Simulation summary

orthorhombic FePt3 in Pmmm; r2SCAN; DOS at the Fermi level (SOC included) 0.76 per eV per atom; E_coh with spin-orbit coupling 5.22 eV atom⁻¹
rhombohedral GdCo12B6 in R-3m; r2SCAN; n(Gd 5d) per atom summed over filled states 2.1; occupied Gd 5d band centre relative to E_F -3.03 eV; n(Gd 4f) per atom summed over filled states 7.0; occupied Gd 4f band centre relative to E_F -5.17 eV; n(Co 3d) per atom summed over filled states 7.8; occupied Co 3d band centre relative to E_F -2.33 eV
tetragonal Fr2IrF6 in I4/mmm; r2SCAN; ab-plane hole mass 44 m₀
orthorhombic LaZrO2N in Pnma; r2SCAN; effective electron mass in the b direction 0.38 m₀; c-axis electron effective mass 0.89 m₀; electron effective mass along the a axis 0.93 m₀
rhombohedral Ra3Tc2O8 in R-3m; r2SCAN; Tc-site V_zz 0.87 ×10²¹ V/m²; asymmetry parameter of the electric field gradient at Tc 0.11; magnitude of e²qQ/h at the Tc site 2.70 MHz; highest NQR transition frequency for Tc 0.450 MHz
triclinic C24H40N2O12 in P-1; r2SCAN+rVV10; n(N 2p) per atom summed over filled states 3.5; normalized first moment of the occupied N 2p projected density of states about the VBM -7.57 eV
Tl3Cu3Ta2S8 in C2; r2SCAN+rVV10; m_e* (15° from [10−1]) 0.69 m₀; effective electron mass in the b direction 0.97 m₀; electron m* at 34° relative to the a–b plane normal 1.6 m₀
orthorhombic Nb3InC in Cmcm; r2SCAN; formation energy -0.36 eV atom⁻¹